First-principles data

a free-standing (001) film of 6 cation layers cut from polar orthorhombic (Pca21) Hf0.5Zr0.5O2, polar axis c, Hf and Zr in alternate planes, 1×2 cell, with 2 × (OH⁻ added on the positive face and H⁺ added on the negative face), doped with 1 Be for Hf and 1 O vacancy per 53 Å² cell, dopants in the outermost cation layer at the polarization's negative face by r2SCAN+rVV10 (remark: this method missed its lab check; includes a lasting rearrangement of the host; the doped film is only metastable with the dopants in the middle; includes a rearrangement of a face with the dopants in the middle) => Be segregation energy relative to the film center, negative when favorable -1.971 eV per Be
a free-standing (101) film of 6 cation layers cut from tetragonal (P42/nmc) ZrO2, indexed on a 3.6 × 3.6 × 5.2 Å cell, bare, doped with 1 Be for Zr and 1 O vacancy per 45 Å² cell, dopants in the second cation layer by PBEsol on r2SCAN+rVV10 geometries (remark: the same calculation in r2SCAN+rVV10 missed its lab check; the doped film is only metastable; the doped film is only metastable with the dopants in the middle) => Be segregation energy relative to the film center, negative when favorable -0.943 eV per Be